First-principles data

## HfGe$_2$(010) grown on orthorhombic SrZrO$_3$(010)
r2SCAN+rVV10 results
remark: this method failed a lab check: work of separation
work of separation (WoS): 1.45 J m⁻²

## Fm-3m CoSi2(111) on F-43m ZnSe(110)
r2SCAN+rVV10 results
remark: this method failed a lab check: work of separation
work of separation (WoS): 0.90 J m⁻²

## TiCu on Si(001)
r2SCAN with HSE06 band edges results
remark: this method failed its lab check
n-type Schottky barrier: 0.27 eV
p-type Schottky barrier: 0.85 eV

## SrV$_2$O$_6$(101) grown on cubic LaAlO$_3$(110)
r2SCAN+rVV10 results
work of separation (WoS): 1.03 J m⁻²
closest atomic contact across the interface: 2.42 Å
interfacial dipole shift: -0.26 eV